{"formula": "a-InGaZnO4 surface at a coverage of 6.9 OH/nm²", "case": "band of the antisymmetric C-H stretch of CH3 bonded to N (the lower in wavenumber of 2 such; 2 modes per cell) at the reacting site before the step O-H* + O-SiMe2(NMe2)* → (O)2SiMe2* + HNMe2 (earlier: SiMe2(NMe2)2 binds at O-H and loses NMe2 as HNMe2), simulation cell of 1.2 nm²", "xc": "r2SCAN+rVV10", "remark": "not checked against measurements; one small patch, and a learned potential made the glass", "integrated IR absorption intensity per cell, polarised along the surface normal [km/mol]": 17}
{"formula": "α-cristobalite SiO2(101) with 4.9 single silanols per nm²", "case": "band of the Hf-O stretch of O bonded to Hf and Zr (mixed with the Zr-O stretch of O bonded to Hf and Zr; one mode per cell) at the reacting site after the step Zr-O-H* + HfCl4 → Zr-O-HfCl3* + HCl (earlier: ZrCl4 binds at O-H and loses Cl as HCl, then H2O replaces the grafted group's Cl with OH, releasing HCl (three times)), 1.6 nm² cell", "xc": "rev-vdW-DF2", "remark": "not checked against measurements; the product may have lower forms; less sure, as it couples to atoms that were held", "integrated IR absorption intensity per cell, polarised along the surface normal [km/mol]": 17}
{"formula": "clean Ru(0001)", "case": "band of the antisymmetric N-C stretch of CH3 bonded to N (mixed with the rock of CH3 bonded to N; the higher in wavenumber of 2 such; 4 modes per cell) at the reacting site after the step Hf(NMe2)4 → Hf(NMe2)3* + NMe2*, simulation cell of 1.0 nm²", "xc": "r2SCAN+rVV10", "remark": "not checked against measurements; the product may have lower forms", "integrated IR absorption intensity per cell, polarised along the surface normal [km/mol]": 4.0}
{"formula": "hydroxylated monoclinic HfO2(-111), with 2.3 terminal OH and 2.3 bridging OH per nm²", "case": "band of the Hf-O stretch of OH bonded to two Hf (the lower in wavenumber of 2 such; one mode per cell) at the reacting site after the step O-HfCl3* + H2O → O-HfCl2(OH)* + HCl (earlier: HfCl4 binds at O-H and loses Cl as HCl), 1.3 nm² cell", "xc": "r2SCAN+rVV10", "remark": "not checked against measurements; the product may have lower forms; less sure, as it couples to atoms that were held", "integrated IR absorption intensity per cell, polarised along the surface normal [km/mol]": 15}
{"formula": "otherwise H-covered Si(110)", "case": "band of the Si-H stretch of SiH bonded to three Si (one mode per cell) at the reacting site after the step Cl* + H* → HCl(g) (at two top atoms that face each other across a trough (Ge-Cl and Ge-H)), 1.3 nm² cell", "xc": "PBEsol", "remark": "not checked against measurements; the product may have lower forms", "integrated IR absorption intensity per cell, polarised along the surface normal [km/mol]": 6.8}
{"formula": "clean Mo(110)", "case": "band of the antisymmetric W-C stretch of C bonded to O and W (one mode per cell) at the reacting site after the step W(CO)6 → W(CO)5* + CO*, simulation cell of 1.1 nm²", "xc": "rev-vdW-DF2", "remark": "not checked against measurements; the product may have lower forms", "integrated IR absorption intensity per cell, polarised along the surface normal [km/mol]": 0.3}
{"formula": "hydroxylated α-Al2O3(1-102) (4.1 terminal OH/nm², 4.1 bridging OH/nm²)", "case": "band of the bend of OH bonded to three Al (the 3rd highest in wavenumber of 4 such; one mode per cell) at the reacting site after the step O-H* + HfCl4 → O-HfCl3* + HCl, simulation cell of 1.2 nm²", "xc": "rev-vdW-DF2", "remark": "not checked against measurements; the product may have lower forms", "integrated IR absorption intensity per cell, polarised along the surface normal [km/mol]": 0.6}
{"formula": "Ge(100)-(2×1) with 0.5 ML OH and 0.5 ML H (one of each on every dimer, OH all on one side of the row)", "case": "band of the torsion of OH bonded to Ge (one mode per cell) at the reacting site after the step O-H* + HfCl4 → O-HfCl3* + HCl, simulation cell of 1.3 nm²", "xc": "PBEsol", "remark": "not checked against measurements; the product may have lower forms", "integrated IR absorption intensity per cell, polarised along the surface normal [km/mol]": 0.3}
{"formula": "NH2/NH-terminated β-Si3N4(0001) (6.0 NH2 nm⁻², 6.0 NH nm⁻²)", "case": "band of the Hf-N stretch of NH bonded to Hf and N (mixed with the rock of NH2 bonded to Hf and Si; one mode per cell) at the reacting site after the step N-HfCl3* + N2H4 → N-HfCl2(NHNH2)* + HCl (earlier: HfCl4 binds at N-H and loses Cl as HCl), simulation cell of 1.5 nm²", "xc": "rev-vdW-DF2", "remark": "not checked against measurements; the product may have lower forms; less sure, as it couples to atoms that were held", "integrated IR absorption intensity per cell, polarised along the surface normal [km/mol]": 9.8}
{"formula": "diamond(111), with one H on each top C atom", "case": "band of the rock of CH3 bonded to N (mixed with the antisymmetric Hf-N stretch of N bonded to two C and Hf; the 4th highest in wavenumber of 4 such; 3 modes per cell) at the reacting site after the step C-H* + Hf(NMe2)4 → C-Hf(NMe2)3* + HNMe2, 0.9 nm² cell", "xc": "r2SCAN+rVV10", "remark": "not checked against measurements; the product may have lower forms", "integrated IR absorption intensity per cell, polarised along the surface normal [km/mol]": 3.2}
{"formula": "bare Co(0001)", "case": "band of the in-plane vibration of H bonded to three Co (2 modes per cell) at the reacting site after the step aniline → NHPh* + H* (aniline dissociates at a bond to H), 0.8 nm² cell", "xc": "r2SCAN+rVV10", "remark": "not checked against measurements; the product may have lower forms", "integrated IR absorption intensity per cell, polarised along the surface normal [km/mol]": 0.9}
{"formula": "OH/4H-SiC(0001) (1 ML, Si on-top sites)", "case": "band of the Si-O stretch of OH bonded to Si (the higher in wavenumber of 2 such; one mode per cell) at the reacting site before the step O-H* + MoO2Cl2 → O-MoO2Cl* + HCl, simulation cell of 1.0 nm²", "xc": "r2SCAN+rVV10", "remark": "not checked against measurements; an idealized termination", "integrated IR absorption intensity per cell, polarised along the surface normal [km/mol]": 290}